Formula  Case  Theory  Remark  Quadrupole coupling C_Q of ¹⁷O [MHz]
non-crystalline InGaZnO4 formed by cooling at 270 kelvin per picosecond  O atom (bonded to 2 In and 1 Ga; 3.07 Å from the defect) at interstitial H (charge +1; as a hydroxyl; nearest metals Zn at 2.6 Å, In at 2.6 Å, In at 2.7 Å, Ga at 3.4 Å and Ga at 3.4 Å)  LAK on r2SCAN geometries  such values missed their lab check; a learned potential made the glass  5.09